Computed values

## KNaPo2 (P63/mmc)
r2SCAN+rVV10 results
bulk modulus: 16 GPa